Q: What does r2SCAN with HSE06's shift give for glassy GeTeSe (atomic ratio Ge:Te:Se = 14:76:10) (remark: a learned potential made the glass; this method failed a lab check: Tauc gap, between like materials)?
A: The theoretical Eg (Tauc) is 0.702 eV.

Q: What does r2SCAN with HSE06's shift give for glassy AsSeS (atomic ratio As:Se:S = 13:56:31) (remark: a learned potential made the glass; this method failed a lab check: Tauc gap, between like materials)?
A: The theoretical Eg (Tauc) is 1.763 eV.

Task: estimate the r2SCAN with HSE06's shift result for glassy Al–B–O (21.2 at.% Al, 18.8 at.% B and 60 at.% O) (remark: a learned potential made the glass).
Answer: theoretical Eg (Tauc) 6.715 eV and n at 633 nm 1.589

Q: What does r2SCAN with HSE06's shift give for glassy Ge–Nb–Bi–O (24.5 at.% Ge, 5.9 at.% Nb, 2.3 at.% Bi and 67.3 at.% O) (remark: a learned potential made the glass)?
A: The theoretical Eg (Tauc) is 4.584 eV and the n at 633 nm is 1.791.

Task: estimate the r2SCAN with HSE06's shift result for glassy SiAsSe (atomic ratio Si:As:Se = 21:13:66) (remark: a learned potential made the glass; this method failed a lab check: Tauc gap, between like materials).
Answer: theoretical Eg (Tauc) 2.155 eV

Q: What does r2SCAN with HSE06's shift give for glassy Sn–Ga–O (18.5 at.% Sn, 17.8 at.% Ga and 63.7 at.% O) (remark: a learned potential made the glass)?
A: The theoretical Eg (Tauc) is 2.442 eV and the n at 633 nm is 2.013.

Q: What does r2SCAN with HSE06's shift give for glassy GeTeSe (atomic ratio Ge:Te:Se = 20:49:31) (remark: a learned potential made the glass; this method failed a lab check: Tauc gap, between like materials)?
A: The theoretical Eg (Tauc) is 0.752 eV.

Q: What does r2SCAN with HSE06's shift give for glassy La–Hf–Al–O (27.3 at.% La, 7.7 at.% Hf, 3.5 at.% Al and 61.5 at.% O) (remark: a learned potential made the glass)?
A: The theoretical Eg (Tauc) is 5.121 eV and the n at 633 nm is 2.026.